Computed values

amorphous InGaZnO4 of low density (4.75 g/cm³), O atom (of a hydroxyl; neighbours Zn at 2.00 Å (which has 4 O), In at 2.33 Å (5 O), In at 2.48 Å (4 O); H at 0.971 Å; 0.97 Å from the defect) at interstitial H (charge -1; as a hydroxyl; nearest metals Zn at 2.5 Å, In at 2.8 Å, Ga at 2.9 Å, In at 2.9 Å and Ga at 3.5 Å)
functional: LAK on r²SCAN geometries
remark: such values missed their lab check; a learned potential made the glass; it may ionize in a larger cell; metals trap two of the electrons, and in HSE06 such forms are almost never as stable as charge +1; includes a lasting rearrangement of the glass
C_Q (e²qQ/h) of ¹⁷O: -6.62 MHz
EFG asymmetry parameter η: 0.22